- α-quartz GeO2, P-for-Ge substitution neighboring an Y-for-Ge substitution, charge +1, spin 1/2, about C1 symmetry, nucleus: Ge with 4 O at 1.71 to 1.77 Å, 4.04 Å from the atom with the most spin: r2SCAN on HSE06 geometries (remark: a lower, rearranged state exists; the isotropic part lacks core polarization) isotropic ⁷³Ge hyperfine constant 2.70 MHz, b(⁷³Ge) (hyperfine tensor with A∥ = a + 2b) -0.09 MHz